La₄PSeS₂ (I4̄m2) was studied in SevenNet-l3i5 (machine-learned potential), where its formation energy equals -2.02 eV per atom.
Within HSE, neutral Pd_Ta in ZnPd₆Ta (P4/mmm) (simulation box of 32 atoms) is found to have a density of states within about 0.4 eV of the Fermi level of 0.500 states/eV per atom.
The (010) surface plane of AlInTe₃ (Cc) (film 12.9 angstroms in thickness) was studied in r²SCAN, where its surface energy equals 0.33 J/m².
Within r²SCAN, ScGeO (P4/nmm) is found to have a calculated band gap of 0.00 eV.